1. free-standing (112) slab of tetragonal (P42/nmc) Hf0.5Zr0.5O2 with 8 cation layers, alternating Hf/Zr planes, coverage of 3 O_ads (peroxo) per 37 Å² per side, indexed to a 3.6 × 3.6 × 5.2 Å cell: r²SCAN+rVV10 (remark: not checked against measurements) percentage change from bulk in the separation of cation layers 7 and 8 (labelled from the surface whose vacuum level is higher) -1.4 %